[r2SCAN meta-GGA] strontium bismuth oxide Sr4Bi2O [I4mm]: density = 5.86 g/cm³, energy above competing phases = -66 meV/atom, cohesive energy = 3.80 eV/atom
[HSE06, with r2SCAN's spin-orbit correction] Ba4BiAsO [I4mm]: calculated band gap in the photodiode = 0.75 eV
[r2SCAN meta-GGA] hafnium chromium boride HfCrB4 [Cmmm]: formation energy = -0.69 eV per atom
[r2SCANh] zinc indium gallium selenide ZnInGaSe4 [I-4]: calculated least direct gap = 2.28 eV, calculated band gap with spin-orbit coupling = 2.14 eV, density = 5.24 g/cm³, energy above competing phases = 4 meV/atom
[r2SCANh] Ba3ZnNb2O9 [P-3m1]: calculated least direct gap = 4.44 eV, calculated band gap with spin-orbit coupling = 4.19 eV, density = 6.54 g/cm³, energy above competing phases = -26 meV/atom [experiment: density 6.511 g/cm³ (1:2 ordered hexagonal perovskite, theoretical density from lattice parameters)]
[B3LYP] chalcopyrite AgAlS2: static dielectric constant = 7.8
[r2SCAN+U with independent particles and HSE06's gap, where absorption reaches 1 per μm] A-site-ordered perovskite NdCu3Fe4O12, gap: HSE06, wavelength: 589, thickness: 30: photon energy at which absorption reaches 1 per μm = 2.08 eV
[Meep, on r2SCAN] Ca-Au-Bi compound Ca3Au2Bi2 [Cmmm]: wire-grid extinction ratio at 248 nm = 20.3 dB, wire-grid transmittance at 248 nm = 43 %